Formula; Symmetry; Functional; V/N [Å³/atom]
Sc2Ir5GeSi2; P4/mbm; r2SCAN; 15.1
orthorhombic Al₈MnRh₂; Immm; r2SCAN; 14.8
orthorhombic AuCuO₄Rb₂; Amm2; r2SCAN; 20.7
Mn3CuAl4; P4/mmm; r2SCAN; 13.6
C14H17BF2N4; P-1; r2SCAN+rVV10; 8.9
PbInBr2F; Pmmn; r2SCAN+rVV10; 28.7
C10H16O2; Cc; r2SCAN+rVV10; 7.5
Li2Co3F8; C2/m; r2SCAN+U; 11.5